First-principles data

Within r2SCAN, Ag₄Au₄Sb (I4/mmm, No. 139) is found to have a minimum Au–Au interatomic distance of 2.87 Å, a minimum silver–gold bond distance d_min of 2.88 Å and a minimum gold–antimony bond distance d_min of 2.93 Å.

VMnRuGa (F-43m) was studied in r2SCAN, where its minimum manganese–gallium bond distance d_min equals 2.58 Å, its minimum vanadium–manganese bond distance d_min equals 2.58 Å and its minimum vanadium–ruthenium bond distance d_min equals 2.58 Å.

LiAg₂CuCl₆ (P1, No. 1) was studied in r²SCAN+U, where its minimum copper–chlorine bond distance d_min equals 2.27 Å, its minimum lithium–chlorine bond distance d_min equals 2.43 Å and its minimum silver–chlorine bond distance d_min equals 2.46 Å.

Ba3Pd2Au3 (Cmcm) was studied in r2SCAN, where its minimum palladium–gold bond distance d_min equals 2.73 Å and its minimum barium–palladium bond distance d_min equals 3.31 Å.